First-principles data

| Crystal | Symmetry | Case | Functional | Remark | Result | measured |
|---|---|---|---|---|---|---|
| ZrSn2S6 | P-31m, No. 162 | nanosheet, 3-layer stack | HSE06+D3 | - | E_vac − E_VBM 7.46 eV | - |
| RhAl3 (11-20) | P63/mmc, No. 194 | 4.3 Å thick | r2SCAN+D3(BJ) | - | calculated bandgap 0.00 eV | - |
| Mo2Te2SeS | - | nanosheet | PBEsol | doubtful | E_vac − E_CBM 3.84 eV | - |
| VMn3Te8 | R-3m, No. 166 | nanosheet, 1-layer | vdW-DF-C09 | - | net magnetic moment μ 0.84 Bohr magnetons per atom | - |
| MnAu2Al | P4/mmm, No. 123 | - | optB86b-vdW | not the ground state | electronic density of states near the Fermi level (within about 0.4 eV) 0.542 states/eV per atom; spin polarization near the Fermi level -38.77 %; largest on-site spin moment 3.752 Bohr magnetons | - |
| YSc2N | R-3m | - | PBEsol | - | electronic density of states near the Fermi level (within about 0.4 eV) 0.988 states/eV per atom | - |
| CsCo2P2 (100) | I4/mmm, No. 139 | 7.3 Å thick | r²SCAN | - | work function 3.74 eV | - |
| Ba2SrZn | P4/mmm | neutral Zn interstitial, 32-atom cell | PBEsol | - | electronic density of states near the Fermi level (within about 0.4 eV) 1.097 states/eV per atom | - |
| ScCo6Ge6 (10-11) | P6/mmm, No. 191 | 3.8 Å thick | LDA | doubtful: it includes the strain energy of another functional's geometry | surface energy 1.81 J/m² | - |
| Hf4ZnN2S | P-6m2 | C substituting for N, 1 in 8 | r²SCAN | - | electronic density of states near the Fermi level (within about 0.4 eV) 0.274 states/eV per atom | - |
| MgCd2Hg2S5 | I-4m2 | - | HSE06 | - | calculated bandgap 1.70 eV | - |
| BiTaO4 | Pnc2, No. 30 | neutral Bi antisite on the Ta site (BiTa), supercell of 24 atoms | HSE06 | - | calculated widest gap in the density of states around EF 2.340 eV; calculated E_LUMO − E_HOMO 2.340 eV | undoped BiTaO4 (phase not stated): band gap 2.7 eV |